First-principles data

## NaIO4 (space group P21/c)
r2SCAN results
enthalpy of formation: -0.7 eV/atom
experiment: NaIO4 (I41/a): formation enthalpy = -429.3 kJ/mol (298.15 K)

## NaCd4Sb3 (space group R-3m)
r2SCAN results
enthalpy of formation: -0.2 eV/atom

## Tl2ZnBr4 (space group P21/m)
r²SCAN+rVV10 results
enthalpy of formation: -1.0 eV/atom

## CsTiCl4 (space group Amm2)
r²SCAN+U+rVV10 results
enthalpy of formation: -2.0 eV/atom

## ZrTiAl (space group P63/mmc)
r2SCAN results
enthalpy of formation: -0.4 eV/atom

## tavorite-type LiV(PO4)F
r²SCAN+U results
enthalpy of formation: -2.7 eV/atom

## B2SbAs (space group I-42d)
HSE06 results
enthalpy of formation: 0.1 eV/atom

## Rb3Zn2F7 (space group R3m)
r2SCAN results
enthalpy of formation: -2.7 eV/atom